Calculated properties

r²SCAN run on LiOsWO₆ (Cmmm, no. 65) finished: calculated band gap = 0.33 eV
HSE06 run on CuAlSnSe₄ (I4̄, no. 82) finished: calculated band gap = 1.59 eV; vs observed: CuAlSnSe4 (tetragonal): band gap = 1.9 eV
r²SCAN+rVV10 run on NaHg₂AsBr₂ (I4̄2d, no. 122) finished: calculated band gap = 1.54 eV
r²SCAN+U run on BiMn₂O₂(PO₄) (Pnma, no. 62) finished: calculated band gap = 2.49 eV
r²SCAN+D4 run on LaIF₂ (R3̄m, no. 166) finished: calculated band gap = 3.37 eV
HSE06 run on NaTlS2 (I4/mcm) finished: calculated band gap = 2.01 eV
HSE06 run on Tl₂AgPTe₄ (I4̄2m, no. 121) finished: calculated band gap = 0.49 eV
HSE06 run on thallium monotelluride (P6₃/mmc, no. 194) finished: calculated band gap = 0.44 eV